formula	functional	result
protonolysis reaction PtH2F4(g) + H2(g) → PtH3F3(g) + HF(g)	ωB97X-D3(BJ)	reacting Pt-F bond length in reactant 1 2.10 Å; MBO of the reacting Pt–F bond in reactant 1 0.38; Pt partial charge in the first reactant (Hirshfeld scheme) 0.69 e; interatomic distance of the second reactant's H–H bond involved in the reaction 0.76 Å; Mayer bond order for the H-H bond of the second reactant that undergoes reaction 1.00
the gas-phase protolysis PtF6 + N2H4 → Pt(NH2NH)F5 + HF	ωB97X-D3(BJ)	reacting Pt-F bond length in reactant 1 1.82 Å; MBO of the reacting Pt–F bond in reactant 1 0.93; Pt partial charge in the first reactant (Hirshfeld scheme) 1.05 e; separation between the H and N atoms of the second reactant's reacting bond 1.02 Å; MBO(H–N) for the reacting bond in the second reactant 0.99